First-principles data

| crystal | symmetry | case | method | remark | result |
|---|---|---|---|---|---|
| CH3CH2CH2N(CH3)CH3(ads) → CH3CHCH2N(CH3)CH3(ads) + H(ads) on NiSi(010) (Ni/Si termination, b < a < c) | - | - | optB88-vdW//rev-vdW-DF2 | not checked against measurements | reaction energy (each species adsorbed separately) -0.60 eV |
| monolayer HfS2 on a polar monolayer of CuInP2Se6 | - | √3×√3 on 1×1 cells, rotated by 30°, the polar layer strained to fit, the polar layer's dipole towards HfS2, which lies on its side with the Cu | rev-vdW-DF2 | not checked against measurements; rough, as the gap is nearly or fully closed | electrostatic potential step (vacuum above minus below) 0.171 V |
| bare Cu(100) | - | adsorbed product of the step NH3 → NH2* + H* (NH3 dissociates at a bond to H), coverage 0.99 per nm² | r²SCAN on r²SCAN+rVV10 geometries | the product may have lower forms | work function with the adsorbate 4.31 eV |
| wurtzite GaN | P63mc | Li on Ga's site next to interstitial Li, charge +1, spin 1, about Cs symmetry, nucleus: N with 3 Ga at 1.94 to 1.98 Å and 1 Li at 1.96 Å, with the most spin, mean of 2 alike | DD-PBE0 on HSE06 geometries | - | isotropic ¹⁴N hyperfine coupling a 11.2 MHz; axial ¹⁴N hyperfine coupling b (A∥ = a + 2b) 17.1 MHz; quadrupole coupling eQVzz/h of ¹⁴N 3.97 MHz; net spin on the atom (in its Voronoi cell) 0.722 electrons |
| Si2N2O | Cmc21 | Co on Si's site, charge -2, spin 3/2, about C1 symmetry, nucleus: N with 2 Si at 1.64 to 1.65 Å and 1 Co at 1.95 Å, 1.95 Å from the atom with the most spin | r²SCAN on HSE06 geometries | in a test radical the isotropic part was over 25% off the all-electron value | isotropic ¹⁴N hyperfine coupling a 4.71 MHz; axial ¹⁴N hyperfine coupling b (A∥ = a + 2b) 0.93 MHz |
| bare cubic TaN(100), distorted | - | C atom (bonded to 2 C and 2 Co) of intact adsorbed dicobalt hexacarbonyl tert-butylacetylene, coverage 0.65 per nm² | PBEsol ΔSCF on r²SCAN+rVV10 geometries | not checked against measurements; the thin slab distorts; the surface is metastable, as it has a lower form; a lower magnetic state wasn't used; partly dissociated, with a bond stretched by over 18%; the slab is probably too thin, so it may be 0.4 eV off | core-level C 1s binding-energy shift (relative to C bonded to 2 C and 2 Co in gaseous CCTBA, after adding the adsorbate-free surface's work function) -3.23 eV |
| gaseous Ru(hfac)3 | - | from the crystal structure (P21/c, Z = 4, primitive cell), Cr-analogue packing assumed (hypothetical) | r²SCAN on an unrelaxed geometry taken from a crystal | - | energy of the S = 3/2 state relative to the S = 1/2 state 176 kJ/mol |
| monoclinic ZrO2 | P21/c | S on O's site, charge +1, spin 1/2, on the O site with 3 Zr at a mean 2.09 Å, about C1 symmetry, nucleus: O with 4 Zr at 2.18 to 2.28 Å, 2.86 Å from the atom with the most spin | HSE06 | this charge is never the stable one | net p spin on the atom (in its PAW sphere) 0.036 electrons |
| InGaZnO4 (R3m) with W on 4% of the In sites (4.9×10²⁰ cm⁻³) | - | crystal with Ga and Zn in separate layers, periodic array of neutral dopants, at the undoped r2SCAN lattice, site symmetry 3m, no spin-orbit coupling | r2SCAN | not checked against measurements; dopant states pin the Fermi level, so the carrier count is an estimate | dopant scattering potential for electrons (rms matrix element times cell volume, between states 0.50 Å⁻¹ apart and 0.80 eV from the band edge) 55 eV Å³ |
| reaction Al(C2H5)(EtCp)* → Al(EtCp)* + C2H5* on Al/Ru-terminated RuAl(110) | - | - | RPBE//rev-vdW-DF2 | this method puts whole depositions too far uphill; an adsorbate's ring lies on the surface, and has nearly left its metal | reaction energy (each species adsorbed separately) -0.27 eV |
| reaction of adsorbed MoO2I2 with adsorbed B to give adsorbed MoO2I and adsorbed BI on Mo(321) pre-covered with 16.2 B atoms per nm² | - | 1.11 nm² surface supercell | harmonic transition-state theory on r²SCAN+rVV10//rev-vdW-DF2 | the same calculation in rev-vdW-DF2 missed its lab check on clean surfaces' barriers; it may split as it lands; the search may have missed a lower arrangement of the layer; may be too fast, as any rise to the separated fragments isn't counted | log10 of the forward rate constant in s⁻¹ (200 °C, per site at unit coverages) 4.8; log10 of the forward rate constant in s⁻¹ (300 °C, per site at unit coverages) 6.3; log10 of the forward rate constant in s⁻¹ (400 °C, per site at unit coverages) 7.3 |
| second transition state in the aqueous cleavage of the Si-Sb bond of SiH2(OH)-SbH2 (a cluster model of antimony-doped silicon) by water (helped by H3PO4) | - | 3 further explicit waters, etchant at 1 mol/L, direct path with no adduct; at this point: H transfer | ωB97M-V/SMD//B3LYP-D4 | - | intrinsic atomic orbital charge on the central Si 1.37 e; intrinsic atomic orbital charge on the leaving Sb -0.26 e |
| Ti2AlC | P63/mmc | interstitial Cl, most stable site, Cl next to 2 Ti and 3 Al | r2SCAN | - | shortest Cl-Ti distance 2.29 Å; shortest Cl-Al distance 2.39 Å; distance of Cl from the nearest ideal Al site 1.76 Å |
| diamond cubic Si | Fd-3m | Sn on Si's site next to interstitial Co, charge +1, spin 1, about C2v symmetry, nucleus: Si with 4 Si at 2.36 to 2.39 Å and 1 Co at 2.70 Å, 2.7 Å from the atom with the most spin | DD-PBE0 on HSE06 geometries | - | net spin on the atom (in its Voronoi cell) -0.004 electrons |
| amorphous Ga-Zn oxide (Ga:Zn = 2:1) | - | Zn atom (bonded to 4 O; 3.25 Å from the defect) at an O vacancy holding one H (charge +1; as H on metal; the missing O was bonded to 2 Ga and 2 Zn; nearest metals Ga at 2.2 Å, Zn at 2.4 Å, Ga at 2.4 Å, Zn at 2.6 Å and Ga at 3.5 Å) | r2SCAN | not checked against measurements; a learned potential made the glass; without the cell's charged background, about 0.2 eV higher per unit of positive charge; with the core hole its sign may differ | initial-state Zn 1s binding-energy shift (relative to its element's mean in the defect-free film) -0.12 eV; initial-state Zn 1s binding-energy shift (relative to the same atom without the defect) 0.42 eV |
| aqueous cleavage of the Ge-Ge bond of GeH3-GeH3 (a cluster model of germanium) by water (helped by H3PO4) | - | 3 extra explicit H2O, [etchant] = 1 M, direct route, no adduct | r²SCAN-D4/SMD//B3LYP-D4 | this method missed its lab check | Gibbs energy of the reactant complex relative to the separated reactants (25 °C) 23.4 kJ/mol; Gibbs energy of the first transition state relative to the separated reactants (Ge-O forms, Ge-Ge breaks and H transfer, 25 °C) 169.2 kJ/mol; Gibbs energy of the intermediate relative to the separated reactants (with the bond broken and a new group on the center, 25 °C) 161.6 kJ/mol; Gibbs energy of the second transition state relative to the separated reactants (2 H transfers, 25 °C) 158.6 kJ/mol; Gibbs energy of the product complex relative to the separated reactants (25 °C) 40.6 kJ/mol |